compound; system; method; remark; result
oxygen vacancy with incorporated fluorine near the interface between amorphous SiO2 and the amorphous InGaZnO4 beneath it; 3.3 Å into the amorphous InGaZnO4 from interface 1; HISS; "one site in one model; includes a wider rearrangement of the stack; a lower structure may be missing; not checked against measurements"; "reaction energy of passivation with F2 as the atomic reservoir, E_F at midgap of amorphous InGaZnO4 (negative if exothermic) -2.80 eV; passivation reaction energy with HF as source and 1/2 H2 as by-product, E_F at mid-gap of amorphous InGaZnO4 (negative if exothermic) 0.24 eV"
an As dangling bond (backed by one Al, one Ga and one In) with added F near the interface of Al2O3 on As-terminated In0.5Ga0.5As(001); 0.8 Å into the In0.5Ga0.5As from interface 2, the lower As-terminated (001) face of In0.5Ga0.5As against Al2O3; HSE; "one site in one model; the defect moves or rebonds away from this site; the site was built around H, so may be tight; a lower structure may be missing; the passivant doesn't stay bonded at the defect; not checked against measurements"; "defect passivation energy with a reservoir of F2 molecules and a mid-gap Fermi level in In0.5Ga0.5As (negative for an exothermic reaction) -3.30 eV; passivation reaction energy (negative if exothermic) from HF, releasing 1/2 H2 (Fermi level at mid-gap of In0.5Ga0.5As) -0.40 eV"
oxygen vacancy with incorporated fluorine near the interface between amorphous HfO2 and the amorphous In2O3 beneath it; 5.4 Å into the amorphous HfO2 from interface 1; HISS; "one site in one model; a nearby site is lower; a lower state of another sort isn't counted; a lower structure may be missing; not checked against measurements"; "reaction energy of passivation with F2 as the atomic reservoir, E_F at midgap of amorphous In2O3 (negative if exothermic) -4.12 eV; passivation reaction energy with HF as source and 1/2 H2 as by-product, E_F at mid-gap of amorphous In2O3 (negative if exothermic) -1.08 eV"
V_O with 2 added F near the a-Al2O3/a-InGaZnO4 interface; 0.2 Å into the amorphous InGaZnO4 from interface 1; r²SCAN; "one site in one model; a lower structure may be missing; not checked against measurements"; "reaction energy of passivation with F2 as the atomic reservoir, E_F at midgap of amorphous InGaZnO4 (negative if exothermic) -5.61 eV; passivation reaction energy (negative if exothermic) from 2 HF, releasing H2, Fermi level at mid-gap of amorphous InGaZnO4 0.03 eV"